First-principles data

DFT-r2SCAN predicts that cubic Al1 Ru1 Sc2 (Fm-3m) has a permittivity at 633 nm (ε1) of 8.7 and a permittivity at 633 nm (ε2) of 15.

DFT-r2SCAN predicts that monoclinic N6 Np1 Rb3 Th2 (C2/m) has an electron mass (at 6° from [101]) of 31 m_e.

DFT-r2SCAN gives orthorhombic Ca2 Ge1 Ni2 (Fdd2) a states at the Fermi level per eV per atom of its element (Ca 3d) of 0.24, a states at the Fermi level per eV per atom of its element (Ni 3d) of 0.29, a states at the Fermi level per eV per atom of its element (Ge 4s) of 0.025 and a states at the Fermi level per eV per atom of its element (Ge 4p) of 0.30.

r2SCAN+rVV10 gives AgVICl6 (P1) an energy above hull of 39 meV/atom, a cohesive energy of 2.92 eV/atom, a density of 3.41 g/cm³ and a formation energy with spin-orbit coupling of -0.983 eV/atom.

DFT-r2SCAN predicts that tetragonal Re1 Ru1 Ta3 (P4/mmm) has a magnetisation of 0.037 T and a spin polarisation at Fermi level of 23 %.

DFT-r2SCAN predicts that tetragonal Ga1 Pt6 Sn1 (I-42m) has a states at Fermi level with spin-orbit coupling of 0.43 per eV per atom.

DFT-r2SCAN predicts that cubic Cu2 Hf1 Sc1 (Fm-3m) has a nearest neighbours (Hf–Cu) of 2.79 Å and a nearest neighbours (Sc–Cu) of 2.79 Å.

r2SCAN+U gives trigonal F6 Fe1 K1 Pd1 (P312) a field gradient Vzz (F) of -7.05 ×10²¹ V/m² and a field gradient's asymmetry (F) of 0.92.

DFT-r2SCAN gives orthorhombic Ir5 Sc6 Zn1 (Immm) a mean Bader charge (Sc) of 1.61 e, a mean Bader charge (Ir) of -1.82 e and a mean Bader charge (Zn) of -0.57 e.

DFT-r2SCAN gives ScCr2C2 (Fddd) a mean spins with what they induce (Cr) of 0.92 μB.

DFT-r2SCAN predicts that tetragonal Al1 Ir4 La2 Si3 (P-4m2) has a resistivity times mean free path along worst axis of 25.4 ×10⁻¹⁶ Ω m².

DFT-r2SCAN gives Hf2FeRh (P4/mmm) a colour CIELAB (L*) of 77, a colour CIELAB (a*) of 1, a colour CIELAB (b*) of 4 and a colour CIELAB (C*) of 5.

DFT-HSE06 gives benitoite (BaTiSi3O9) a calculated band gap of 5.04 eV.

DFT-r2SCAN gives orthorhombic Ag2 Al1 Ca1 (Pnma) an interband ε2 (0.5 eV) of 47, an interband ε2 (0.75 eV) of 50, an interband ε2 (1 eV) of 49, an interband ε2 (1.25 eV) of 36, an interband ε2 (1.5 eV) of 29 and an interband ε2 (2 eV) of 19.

r2SCAN+rVV10 gives monoclinic C4H12N2S2Zn (C2/c) a mean Bader charge (N) of -1.17 e, a mean Bader charge (H) of 0.16 e, a mean Bader charge (Zn) of 1.02 e, a mean Bader charge (C) of 0.14 e and a mean Bader charge (S) of -0.55 e.

r2SCAN+rVV10 gives rhombohedral C12H18MoN6O3 (R-3) a bulk over shear modulus of 2.41, a longitudinal sound speed of 3.76 km/s, a transverse sound speed of 1.94 km/s, a mean sound speed of 2.18 km/s, a Debye temperature of 314 K and a minimum lattice thermal conductivity of 1.0 W/(m K).

DFT-r2SCAN gives cubic thallium dodecahydro-closo-dodecaborate (Fm-3) a bulk over shear modulus of 3.25, a longitudinal sound speed of 2.68 km/s, a transverse sound speed of 1.25 km/s, a mean sound speed of 1.41 km/s, a Debye temperature of 185 K and a minimum lattice thermal conductivity of 0.56 W/(m K).

r2SCAN shifted to the HSE06 gap predicts that LaC6N9 (Cmcm) has an onset of direct absorption at 1 per μm of 5.21 eV, a calculated onset above band gap of 0.19 eV, an onset of direct absorption at 10 per μm of 5.38 eV, a direct absorption at 589 nm of 0.00 per μm and an efficiency of an ideal solar cell 0.5 μm thick by direct absorption of 0.0 %.

DFT-r2SCAN predicts that K3Ca2RuO6 (C2/m) has an electron mass (along a) of 3.9 m_e.

DFT-r2SCAN predicts that triclinic Cs1 Cu1 In1 O18 P6 (P-1) has a site moments (Cu) of 0.76 μB.

DFT-r2SCAN gives LuCuS2 (Pnma) a shear modulus of 38.0 GPa, a Young's modulus of 98.5 GPa, a Poisson ratio of 0.30, a density of 6.38 g/cm³, a hydrostatic bulk modulus of 79.9 GPa and a universal anisotropy index of 0.19.

DFT-r2SCAN predicts that rhombohedral Ba2 Eu1 O6 W1 (R-3) has a site moments (Eu) of 6.44 μB and a site moments (W) of 0.14 μB.

r2SCAN + spin-orbit coupling gives tetragonal potassium hexachloroplatinate(IV) (I4/m) a valence spin splitting of 0.00 meV, a valence spin splitting coefficient α of 0.00 eV Å, a conduction spin splitting of 0.00 meV and a conduction spin splitting coefficient α of 0.00 eV Å.

DFT-r2SCAN gives orthorhombic As1 Ir1 Mg1 (Pnma) an interband ε2 (0.5 eV) of 34, an interband ε2 (0.75 eV) of 25, an interband ε2 (1 eV) of 17, an interband ε2 (1.25 eV) of 21, an interband ε2 (1.5 eV) of 23 and an interband ε2 (2 eV) of 13.